| Compound | System | Theory | Remark | Result |
|---|---|---|---|---|
| adsorbate-free β-Ga₂O₃(010) | O atom (in ClMoO2; bonded to Mo) of reacted MoO2Cl2 (split into ClMoO2 (on Ga and O) and Cl (on Ga)), adsorbate coverage of 0.73 per nm² | PBEsol ΔSCF on r2SCAN+rVV10 geometries | not checked against measurements; the surface is metastable, as it has a lower form; other products may be lower; less sure, as electrons probably drifted into a level that the hole pulls down | O 1s core-level shift (CLS) from the line of O bound to Mo in gas-phase MoO₂Cl₂ -1.59 eV |
| aminated monoclinic HfO2(001), with 3.8 bridging NH2 and 3.8 bridging OH per nm² | O atom (bonded to N and 2 Hf of the surface) of reacted atomic O (turned into H2NO (with NH2 from the slab, on Hf)), coverage 0.95 per nm² | PBEsol ΔSCF on r2SCAN+rVV10 geometries | not checked against measurements; the surface is metastable, as it has a lower form; other products may be lower | O 1s core-level shift with respect to O bound to 2 H atoms in gaseous H₂O -3.45 eV |